| crystal | symmetry | case | method | remark | result |
|---|---|---|---|---|---|
| WAl5 | P6322 | In substituting for W, 1 in 8 | DFT-PBEsol | - | N(E) within ~0.4 eV of E_F 0.290 states/eV per atom |
| 2H-TaS2 | - | Sn-on-S substitution (SnS), site fraction 1/16 | optB86b-vdW | doubtful: the average over energy may be far from the value at the Fermi level itself, and can even change the other way | N(E) within ~0.4 eV of E_F 0.501 states/eV per atom |
| Ga3Cu4Ca2Si | P-4m2 | - | DFT-r2SCAN | - | N(E) within ~0.4 eV of E_F 0.378 states/eV per atom |
| La2Pd3InSn4 | P-4m2 | - | HSE12s | - | N(E) within ~0.4 eV of E_F 0.332 states/eV per atom |
| TaZrHfSi6 | P2 | neutral Hf-on-Ta antisite (HfTa), calculated in a cell of 36 atoms | DFT (LDA) | - | N(E) within ~0.4 eV of E_F 0.322 states/eV per atom |
| ZrHf2C2 | R-3m | N-on-C substitution (NC), site fraction 1/14 | DFT-PBEsol | - | N(E) within ~0.4 eV of E_F 0.482 states/eV per atom |
| Al3Zn6Sr3Si2Ge | C2 | - | vdW-DF-cx | - | N(E) within ~0.4 eV of E_F 0.232 states/eV per atom |
| 6R-TaSe2 | - | - | DFT (LDA) | - | N(E) within ~0.4 eV of E_F 0.562 states/eV per atom |
| RuCoGaSi | F-43m | neutral Ru-on-Co antisite, 32-atom cell | DFT-PBEsol | - | N(E) within ~0.4 eV of E_F 0.371 states/eV per atom |
| Co4FeZr | F-43m | neutral Fe-on-Co antisite (FeCo), calculated in a cell of 24 atoms | DFT-r2SCAN | - | N(E) within ~0.4 eV of E_F 0.900 states/eV per atom; spin polarization near the Fermi level -56.45 %; total magnetization of the cell 35.34 μB; highest spin moment of any atom 3.103 μB |
| FeRhCaAs2 | F222 | - | DFT-HSE06 | - | N(E) within ~0.4 eV of E_F 0.253 states/eV per atom |
| Zr2S3 | P-31c | neutral vacancy on the Zr sublattice (VZr) (site 3 of 3), calculated in a cell of 40 atoms | MS0 | - | N(E) within ~0.4 eV of E_F 0.364 states/eV per atom |
| YWO4 | C2/c | - | DFT (LDA) | - | N(E) within ~0.4 eV of E_F 0.475 states/eV per atom |
| Be2Zr | Cmmm | - | optB86b-vdW | - | N(E) within ~0.4 eV of E_F 0.724 states/eV per atom |
| MoTiV2O8 | Immm | - | DFT-PBEsol | - | N(E) within ~0.4 eV of E_F 0.544 states/eV per atom; spin polarization near the Fermi level 50.30 %; highest spin moment of any atom 1.038 μB |
| SnIn2GeTe4 | P2/m | - | DFT-PBEsol | - | N(E) within ~0.4 eV of E_F 0.405 states/eV per atom; isotropic shear modulus μ (Hill approximation) 15.97 GPa; Hill Young's modulus E_H 43.23 GPa; ν_H 0.353 |